{"compound": "MnVO4 (manganese vanadium oxide)", "space_group": "P21/c", "system": "+2.4% biaxial strain in the (010) plane", "method": "MACE-MPA-0 (machine-learned potential)", "strain energy [meV/atom]": 8.459, "average in-plane stress (σ_xx + σ_yy)/2 (tensile > 0) [GPa]": 5.325}
{"compound": "Pb2ZrSnO6 (lead zirconium tin oxide)", "space_group": "P4mm", "system": "+1% biaxial strain in the (110) plane", "method": "PET-MAD-S 1.6 (machine-learned potential)", "strain energy [meV/atom]": 2.293, "average in-plane stress (σ_xx + σ_yy)/2 (tensile > 0) [GPa]": 2.541}
{"compound": "intermetallic IrAgCuIn", "space_group": "Pmmm", "system": "-0.75% biaxial strain in the (001) plane", "method": "PET-MAD-S 1.6 (machine-learned potential)", "strain energy [meV/atom]": 1.312, "average in-plane stress (σ_xx + σ_yy)/2 (tensile > 0) [GPa]": -1.851}
{"compound": "Li2GaAlO4", "space_group": "Pc", "system": "+3% biaxial strain in the (001) plane, other dimensions held", "method": "DFT-PBEsol", "strain energy [meV/atom]": 10.49, "average in-plane stress (σ_xx + σ_yy)/2 (tensile > 0) [GPa]": 5.483}
{"compound": "MgZnO2", "space_group": "Pmc21", "system": "+3% uniaxial strain along [100], other dimensions held", "method": "AM05", "strain energy [meV/atom]": 6.522, "stress along the uniaxial loading direction (positive for tension) [GPa]": 5.601}
{"compound": "cubic rubidium sulfide", "system": "-3% biaxial strain in the (001) plane", "method": "MACE-MPA-0 (machine-learned potential)", "strain energy [meV/atom]": 8.627, "average in-plane stress (σ_xx + σ_yy)/2 (tensile > 0) [GPa]": -1.192}
{"compound": "Ge2Si2Ti3Zr", "space_group": "Pm", "system": "+1.6% biaxial strain in the (010) plane", "method": "MACE-MPA-0 (machine-learned potential)", "strain energy [meV/atom]": 6.680, "average in-plane stress (σ_xx + σ_yy)/2 (tensile > 0) [GPa]": 4.032}
{"compound": "SSe3Ti2", "system": "freestanding sheet, +0.75% uniaxial strain in its plane, at right angles to a shortest lattice vector", "method": "PET-OMAD-S (machine-learned potential)", "strain energy [meV/atom]": 0.344, "uniaxial stress as force per unit width (positive for tension) [N/m]": 0.427}
{"compound": "Cd4HgTe5 (cadmium mercury telluride)", "space_group": "Imm2", "system": "+1% uniaxial strain along [100]", "method": "DFT-PBEsol", "strain energy [meV/atom]": 0.375, "stress along the uniaxial loading direction (positive for tension) [GPa]": 0.396}
{"compound": "HfTi6N7", "space_group": "I4/mmm", "system": "-2% biaxial strain in the (001) plane", "method": "GFN1-xTB (tight binding)", "strain energy [meV/atom]": 10.20, "average in-plane stress (σ_xx + σ_yy)/2 (tensile > 0) [GPa]": -9.788}
{"compound": "Al2AsP", "space_group": "R3m", "system": "-0.5% biaxial strain in the (0001) plane", "method": "GFN1-xTB (tight binding)", "strain energy [meV/atom]": 0.498, "average in-plane stress (σ_xx + σ_yy)/2 (tensile > 0) [GPa]": -0.755}
{"compound": "nickel oxide", "space_group": "R-3m", "system": "+3% uniaxial strain along [11-20], other dimensions held", "method": "PET-OMat-S (machine-learned potential)", "strain energy [meV/atom]": 7.711, "stress along the uniaxial loading direction (positive for tension) [GPa]": 8.770}
{"compound": "Bi2SeTe2", "space_group": "R-3m", "system": "-3% biaxial strain in the (0001) plane", "method": "PBE+D3(BJ)", "strain energy [meV/atom]": 13.32, "average in-plane stress (σ_xx + σ_yy)/2 (tensile > 0) [GPa]": -2.306}
{"compound": "Ge4Si3Sn", "space_group": "Amm2", "system": "+2.4% biaxial strain in the (001) plane", "method": "GFN1-xTB (tight binding)", "strain energy [meV/atom]": 8.212, "average in-plane stress (σ_xx + σ_yy)/2 (tensile > 0) [GPa]": 2.213}
{"compound": "Si2N2O", "space_group": "Cmc21", "system": "+1% uniaxial strain along [001]", "method": "PET-OMAD-S+D3(BJ) (machine-learned potential)", "strain energy [meV/atom]": 1.021, "stress along the uniaxial loading direction (positive for tension) [GPa]": 2.799}
{"compound": "Al4GaN5", "space_group": "R3m", "system": "-1.6% biaxial strain in the (0001) plane", "method": "PET-MAD-S 1.6 (machine-learned potential)", "strain energy [meV/atom]": 8.895, "average in-plane stress (σ_xx + σ_yy)/2 (tensile > 0) [GPa]": -8.499}
{"compound": "ZrTi2Nb2N5 (zirconium titanium niobium nitride)", "space_group": "R3m", "system": "-3.6% uniaxial strain along [0001], other dimensions held", "method": "DFT-PBEsol", "strain energy [meV/atom]": 19.87, "stress along the uniaxial loading direction (positive for tension) [GPa]": -17.40}
{"compound": "As4Mo4PW", "space_group": "Cm", "system": "+1.6% biaxial strain in the (001) plane", "method": "PET-MAD-S 1.6 (machine-learned potential)", "strain energy [meV/atom]": 9.687, "average in-plane stress (σ_xx + σ_yy)/2 (tensile > 0) [GPa]": 6.020}
{"compound": "BN", "space_group": "P-6m2", "system": "+1.5% biaxial strain in the (0001) plane", "method": "DFT (LDA)", "strain energy [meV/atom]": 13.17, "average in-plane stress (σ_xx + σ_yy)/2 (tensile > 0) [GPa]": 16.17}
{"compound": "BInN2", "space_group": "P-4m2", "system": "+1% uniaxial strain along [110]", "method": "DFT-PBE", "strain energy [meV/atom]": 0.619, "stress along the uniaxial loading direction (positive for tension) [GPa]": 2.066}
{"compound": "6H-silicon carbide", "space_group": "P63mc", "system": "+2% biaxial strain in the (0001) plane", "method": "Tersoff (force field)", "strain energy [meV/atom]": 14.67, "average in-plane stress (σ_xx + σ_yy)/2 (tensile > 0) [GPa]": 11.21}
{"compound": "N4NbO4Ta3", "space_group": "Cm", "system": "+3% biaxial strain in the (001) plane, other dimensions held", "method": "vdW-DF-C09", "strain energy [meV/atom]": 38.73, "average in-plane stress (σ_xx + σ_yy)/2 (tensile > 0) [GPa]": 14.31}
{"compound": "GeO4Si", "space_group": "Cc", "system": "-0.8% biaxial strain in the (001) plane", "method": "MACE-MPA-0 (machine-learned potential)", "strain energy [meV/atom]": 0.466, "average in-plane stress (σ_xx + σ_yy)/2 (tensile > 0) [GPa]": -0.572}
{"compound": "YSc4N5 (yttrium scandium nitride)", "space_group": "Immm", "system": "-1.6% biaxial strain in the (001) plane", "method": "PET-OMAD-S+D3(BJ) (machine-learned potential)", "strain energy [meV/atom]": 8.643, "average in-plane stress (σ_xx + σ_yy)/2 (tensile > 0) [GPa]": -7.710}
{"compound": "SeTeW", "system": "freestanding sheet, -1.2% biaxial strain in its plane", "method": "Stillinger-Weber (force field)", "strain energy [meV/atom]": 3.811, "average in-plane stress σ_2D (+ tensile, − compressive) [N/m]": -1.559}
{"compound": "AsBaNi2P", "space_group": "I4mm", "system": "+0.5% biaxial strain in the (001) plane", "method": "DFT-PBEsol", "strain energy [meV/atom]": 0.168, "average in-plane stress (σ_xx + σ_yy)/2 (tensile > 0) [GPa]": 0.451}
{"compound": "LiIr", "space_group": "P-6m2", "system": "+2.25% shear strain between [0001] and [11-20]", "method": "SevenNet-l3i5 (machine-learned potential)", "strain energy [meV/atom]": 0.382, "shear stress τ [GPa]": 0.397}
{"compound": "cubic barium zirconate", "system": "+3% biaxial strain in the (001) plane, other dimensions held", "method": "DFT-PBE", "strain energy [meV/atom]": 27.57, "average in-plane stress (σ_xx + σ_yy)/2 (tensile > 0) [GPa]": 9.227}
{"compound": "WVO4 (tungsten vanadium oxide)", "space_group": "P21/c", "system": "-1.6% biaxial strain in the (010) plane", "method": "PET-OMat-S (machine-learned potential)", "strain energy [meV/atom]": 4.925, "average in-plane stress (σ_xx + σ_yy)/2 (tensile > 0) [GPa]": -4.255}
{"compound": "antiperovskite Ca3SnO", "space_group": "Pm-3m", "system": "+1.5% biaxial strain in the (001) plane", "method": "DFT-PBEsol", "strain energy [meV/atom]": 3.835, "average in-plane stress (σ_xx + σ_yy)/2 (tensile > 0) [GPa]": 1.879}
{"compound": "TaNb3VN5 (tantalum niobium vanadium nitride)", "space_group": "Cm", "system": "-2.4% biaxial strain in the (001) plane", "method": "PET-OMat-S (machine-learned potential)", "strain energy [meV/atom]": 27.49, "average in-plane stress (σ_xx + σ_yy)/2 (tensile > 0) [GPa]": -17.89}
{"compound": "wurtzite zinc oxide", "system": "-3% biaxial strain in the (11-20) plane", "method": "DFT-PBE", "strain energy [meV/atom]": 12.17, "average in-plane stress (σ_xx + σ_yy)/2 (tensile > 0) [GPa]": -4.908}